Calculated properties

According to r2SCAN shifted to the HSE06 gap, BaS4O13 in C2/c has a RI at 589 nm (27° from the c axis) of 1.60, a refractive index n_b at 589 nm of 1.62 and a refractive index at 589 nm for light polarized at 18° to a of 1.62.
At the r2SCAN+rVV10 level, As2O2Cl6 in P21/c shows an elastic constant C11 of 27.5 GPa, an elastic constant C12 of 4.9 GPa, an elastic constant C13 of 5.7 GPa, an elastic constant C22 of 17.0 GPa, an elastic constant C23 of 8.2 GPa and an elastic constant C33 of 21.7 GPa.
At the r²SCAN level, Sc2PTe in R3m shows a formation enthalpy of -1.54 eV per atom.
According to r²SCAN, Cs3Er(AsO4)2 in P-3m1 (remark: 4f levels left out) has a formation energy relative to the convex hull of 0.0 meV per atom and a volumetric mass density of 5.32 g/cm3.
At the r²SCAN level, the silver palladium fluoride Ag2PdF4 in I4/mmm shows a 4d orbital population per Ag atom (occupied states) of 10, a centre of gravity of the occupied Ag 4d states with respect to the top of the valence band of -1.04 eV, a 4d orbital population per Pd atom (occupied states) of 8.4, a centre of gravity of the occupied Pd 4d states with respect to the top of the valence band of -1.44 eV, a 2p orbital population per F atom (occupied states) of 5.6 and a centre of gravity of the occupied F 2p states with respect to the top of the valence band of -4.17 eV.
According to r²SCAN, the La-Cu-Zn compound La2CuZn in P4/mmm has an average imaginary part of the interband relative permittivity (800–2500 nm) of 30.
At the r2SCAN+rVV10 level, ordered Sr3As1.5P0.5 in P21/c shows a K/G of 2.82, a longitudinal wave speed c_L of 3.73 km/s, a speed of sound (transverse waves) of 1.83 km/s, a Debye-averaged speed of sound of 2.06 km/s, a Debye characteristic temperature of 189 K and a κ_L,min of 0.39 W/m·K.
At the r²SCAN level, the Hf-Pd-Ag compound Hf4PdAg in P4/mmm shows a shortest Hf–Pd distance of 2.88 Å and a shortest Hf–Ag distance of 3.00 Å.